formula  space group  method  remark  result
Pb2Sn4TeSe5  C2  PET-OMAD-S (machine-learned potential)  -  highest Γ-point phonon frequency of the simulation cell 135.9 cm-1; ΔE_mix vs. Immm PbSn2Te3 and Immm PbSn2Se3 5.111 meV/atom
Ti3TaNb2W3Al3  Imm2  r2SCAN meta-GGA  doubtful: differences from other cells or methods may come from unequal k-meshes, smearings or other settings  highest Γ-point phonon frequency of the simulation cell 345.3 cm-1
rhombohedral Zr3TeSe2  R32, no. 155  r2SCAN meta-GGA  -  highest Γ-point phonon frequency of the simulation cell 241.8 cm-1; ΔE_mix vs. P-6m2 ZrTe and P-6m2 ZrSe 48.28 meV/atom
monoclinic Sb2Ti4O11  C2/m, no. 12  MACE-MPA-0 (machine-learned potential)  -  highest Γ-point phonon frequency of the simulation cell 878.9 cm-1